Simulation summary

monoclinic zirconia [P21/c, monoclinic], Cl–H complex (Cl_O–H_i), charge +2, at a 3-fold site of O, C1 symmetry, local vibrational mode: the highest of 2, mainly a stretch of O-H by r²SCAN → single-mode anharmonic fundamental ν_01 3380 cm^-1, first-overtone band position including anharmonicity 6563 cm^-1, anharmonic fundamental ν_01 after H → D isotopic substitution 2495 cm^-1, anharmonic isotopic frequency ratio ν_H/ν_D 1.355, relative anharmonic shift from the harmonic wavenumber -5.2 %
diamond cubic silicon [Fd-3m, cubic], vacancy–H complex (v_Si–H_i), charge 0, Cs symmetry, local vibrational mode: the highest of 3, mainly a stretch of Si-H by r²SCAN → single-mode anharmonic fundamental ν_01 2068 cm^-1, first-overtone band position including anharmonicity 4039 cm^-1, anharmonic fundamental ν_01 after H → D isotopic substitution 1505 cm^-1, anharmonic isotopic frequency ratio ν_H/ν_D 1.374, relative anharmonic shift from the harmonic wavenumber -4.3 %
zinc blende ZnSe, interstitial H (H_i), charge +1, C3v symmetry, local vibrational mode: the highest of 2, mainly a stretch of Se-H by r²SCAN → single-mode anharmonic fundamental ν_01 2215 cm^-1, first-overtone band position including anharmonicity 4340 cm^-1, anharmonic fundamental ν_01 after H → D isotopic substitution 1595 cm^-1, anharmonic isotopic frequency ratio ν_H/ν_D 1.388, relative anharmonic shift from the harmonic wavenumber -4.4 %
m-hafnium oxide, S–H complex (S_O–H_i), charge +3, at a 3-fold site of O, C1 symmetry, local vibrational mode: the highest of 2, mainly a stretch of O-H by r²SCAN (remark: the neighbours' giving way would lower it by roughly 2%) → single-mode anharmonic fundamental ν_01 3316 cm^-1, first-overtone band position including anharmonicity 6426 cm^-1, anharmonic fundamental ν_01 after H → D isotopic substitution 2450 cm^-1, anharmonic isotopic frequency ratio ν_H/ν_D 1.353, relative anharmonic shift from the harmonic wavenumber -5.6 %